HSE06 predicts that Al0.75Sc0.25N (wurtzite), Lu content 8.33% of cation sites (0 GPa, Al32Sc12Lu4N48 quasirandom supercell, single configuration) (remark: the same calculation in r2SCAN+rVV10 missed its lab check) has a thickness-extensional coupling factor squared, k_t² of 18.9 %.
LDA gives GaN (wurtzite), In content 16.7% of cation sites ((0001) epitaxial film, +1% biaxial strain, alloy modeled by one Ga40In8N48 SQS) (remark: not checked against measurements) a thickness-extensional coupling factor squared, k_t² of 2.8 %.
PBEsol predicts that Zn0.67Mg0.33O (wurtzite), Be content 16.7% of cation sites (0 GPa, Zn24Mg16Be8O48 quasirandom supercell, single configuration) (remark: not checked against measurements) has a thickness-extensional coupling factor squared, k_t² of 10.4 %.
r2SCAN+rVV10 gives GaN (wurtzite), B content 4.17% of cation sites (0 GPa, Ga46B2N48 quasirandom supercell, single configuration) (remark: not checked against measurements) a thickness-extensional coupling factor squared, k_t² of 1.4 %.
HSE06 predicts that wurtzite GaN with Gd on 41.7% of the cation sites (stress-free, one quasi-random Ga28Gd20N48 cell) (remark: not checked against measurements) has a thickness-extensional coupling factor squared, k_t² of 9.6 %.
r2SCAN predicts that wurtzite ZnO with Mg on 50% of the cation sites, with the dopants filling adjacent basal planes in turn (stress-free, Zn24Mg24O48 cell) (remark: not checked against measurements) has a thickness-extensional coupling factor squared, k_t² of 15.7 %.
HSE06 predicts that Zn and V co-doped wurtzite AlN (16.7% and 8.33% of cation sites, respectively) (0 GPa, Al36Zn8V4N48 quasirandom supercell, single configuration) (remark: the same calculation in r2SCAN+rVV10 missed its lab check) has a thickness-extensional coupling factor squared, k_t² of 5.0 %.
LDA predicts that Al0.83Sc0.17N (wurtzite), Y content 8.33% of cation sites (0 GPa, Al36Sc8Y4N48 quasirandom supercell, single configuration) (remark: the same calculation in r2SCAN+rVV10 missed its lab check) has a thickness-extensional coupling factor squared, k_t² of 17.8 %.
r2SCAN gives Mg and Si co-doped wurtzite Al0.67Sc0.33N (4.17% and 4.17% of cation sites, respectively) (0 GPa, Al28Sc16Si2Mg2N48 quasirandom supercell, single configuration) (remark: the same calculation in r2SCAN+rVV10 missed its lab check) a thickness-extensional coupling factor squared, k_t² of 19.0 %.
LDA gives Al0.83Sc0.17N (wurtzite), In content 4.17% of cation sites (0 GPa, Al38Sc8In2N48 quasirandom supercell, single configuration) (remark: the same calculation in r2SCAN+rVV10 missed its lab check) a thickness-extensional coupling factor squared, k_t² of 12.7 %.
LDA gives ZnO (wurtzite), Mg content 33.3% of cation sites ((0001) epitaxial film, +2% biaxial strain, alloy modeled by one Zn32Mg16O48 SQS) (remark: not checked against measurements) a thickness-extensional coupling factor squared, k_t² of 21.7 %.
LDA predicts that wurtzite Zn0.67Mg0.33O:Hf with 2.08% cation-site substitution and 2.08% of cation sites vacant for charge compensation (0 GPa, Zn30Mg16HfO48 quasirandom supercell, single configuration) (remark: not checked against measurements) has a thickness-extensional coupling factor squared, k_t² of 20.9 %.
PBEsol predicts that Ca and Ta co-doped wurtzite GaN (25% and 12.5% of cation sites, respectively) (0 GPa, Ga30Ca12Ta6N48 quasirandom supercell, single configuration) (remark: not checked against measurements; functionals disagree widely) has a thickness-extensional coupling factor squared, k_t² of 0.9 %.
r2SCAN gives AlN (wurtzite), Lu content 8.33% of cation sites ((0001) epitaxial film, +3% biaxial strain, alloy modeled by one Al44Lu4N48 SQS) (remark: the same calculation in r2SCAN+rVV10 missed its lab check) a thickness-extensional coupling factor squared, k_t² of 18.1 %.
PBEsol gives Sc-substituted wurtzite GaN (50% of all cation sites) with neighboring c-plane cation layers filled one by one (supercell of Ga24Sc24N48, σij = 0 for all components) (remark: not checked against measurements) a thickness-extensional coupling factor squared, k_t² of 5.2 %.
HSE06 predicts that Sr and Ti co-doped wurtzite GaN (8.33% and 8.33% of cation sites, respectively) (0 GPa, Ga40Sr4Ti4N48 quasirandom supercell, single configuration) (remark: not checked against measurements) has a thickness-extensional coupling factor squared, k_t² of 1.8 %.
HSE06 gives Mg and V co-doped wurtzite AlN (25% and 12.5% of cation sites, respectively) (0 GPa, Al30Mg12V6N48 quasirandom supercell, single configuration) (remark: the same calculation in r2SCAN+rVV10 missed its lab check) a thickness-extensional coupling factor squared, k_t² of 8.5 %.
r2SCAN predicts that wurtzite Al0.67Sc0.33N with Ga on 16.7% of the cation sites (stress-free, one quasi-random Al24Sc16Ga8N48 cell) (remark: the same calculation in r2SCAN+rVV10 missed its lab check) has a thickness-extensional coupling factor squared, k_t² of 16.3 %.
PBEsol predicts that wurtzite GaN with Gd on 50% of the cation sites (stress-free, one quasi-random Ga24Gd24N48 cell) (remark: not checked against measurements) has a thickness-extensional coupling factor squared, k_t² of 16.0 %.
LDA predicts that Li and Al co-doped wurtzite ZnO (16.7% and 16.7% of cation sites, respectively) (0 GPa, Zn32Li8Al8O48 quasirandom supercell, single configuration) (remark: not checked against measurements) has a thickness-extensional coupling factor squared, k_t² of 10.4 %.
r2SCAN+rVV10 gives Ga0.75Sc0.25N (wurtzite), Y content 8.33% of cation sites (0 GPa, Ga32Sc12Y4N48 quasirandom supercell, single configuration) (remark: not checked against measurements) a thickness-extensional coupling factor squared, k_t² of 11.9 %.
r2SCAN gives wurtzite ZnO with Na on 4.17% of the cation sites and compensating vacancies on 2.08% of the O sites (0 GPa, Zn46Na2O47 quasirandom supercell, single configuration) (remark: not checked against measurements) a thickness-extensional coupling factor squared, k_t² of 8.7 %.
LDA gives wurtzite-type Al0.67Sc0.33N with charge-balanced vacancy concentrations of 2.08% on the cation sublattice and 2.08% on the N sublattice (0 GPa, Al31Sc16N47 quasirandom supercell, single configuration) (remark: the same calculation in r2SCAN+rVV10 missed its lab check) a thickness-extensional coupling factor squared, k_t² of 31.0 %.
PBEsol predicts that AlN (wurtzite), La content 33.3% of cation sites ((0001) epitaxial film, -3% biaxial strain, alloy modeled by one Al32La16N48 SQS) (remark: the same calculation in r2SCAN+rVV10 missed its lab check; functionals disagree widely) has a thickness-extensional coupling factor squared, k_t² of 0.8 %.
PBEsol predicts that Ca and Zr co-doped wurtzite AlN (8.33% and 8.33% of cation sites, respectively) ((0001) epitaxial film, +1% biaxial strain, alloy modeled by one Al40Ca4Zr4N48 SQS) (remark: the same calculation in r2SCAN+rVV10 missed its lab check) has a thickness-extensional coupling factor squared, k_t² of 14.3 %.
LDA predicts that Li and Si co-doped wurtzite GaN (12.5% and 25% of cation sites, respectively) (0 GPa, Ga30Si12Li6N48 quasirandom supercell, single configuration) (remark: not checked against measurements) has a thickness-extensional coupling factor squared, k_t² of 2.0 %.
LDA predicts that wurtzite-structure AlN alloyed with In at 8.33% cation-site occupancy, In atoms filling entire columns along c (supercell of Al44In4N48, σij = 0 for all components) (remark: the same calculation in r2SCAN+rVV10 missed its lab check) has a thickness-extensional coupling factor squared, k_t² of 7.0 %.
HSE06 predicts that Be and Ge co-doped wurtzite AlN (12.5% and 12.5% of cation sites, respectively) (0 GPa, Al36Be6Ge6N48 quasirandom supercell, single configuration) (remark: the same calculation in r2SCAN+rVV10 missed its lab check) has a thickness-extensional coupling factor squared, k_t² of 4.8 %.
LDA predicts that AlN (wurtzite), In content 16.7% of cation sites ((0001) epitaxial film, -3% biaxial strain, alloy modeled by one Al40In8N48 SQS) (remark: the same calculation in r2SCAN+rVV10 missed its lab check) has a thickness-extensional coupling factor squared, k_t² of 2.6 %.
r2SCAN+rVV10 gives GaN (wurtzite), Sc content 25% of cation sites ((0001) epitaxial film, -3% biaxial strain, alloy modeled by one Ga36Sc12N48 SQS) (remark: not checked against measurements) a thickness-extensional coupling factor squared, k_t² of 1.5 %.
LDA predicts that wurtzite ZnO with Mg on 33.3% of the cation sites (stress-free, one quasi-random Zn32Mg16O48 cell) (remark: not checked against measurements) has a thickness-extensional coupling factor squared, k_t² of 11.9 %.
r2SCAN+rVV10 gives ZnO (wurtzite), Cd content 25% of cation sites ((0001) epitaxial film, -1% biaxial strain, alloy modeled by one Zn36Cd12O48 SQS) (remark: not checked against measurements) a thickness-extensional coupling factor squared, k_t² of 8.5 %.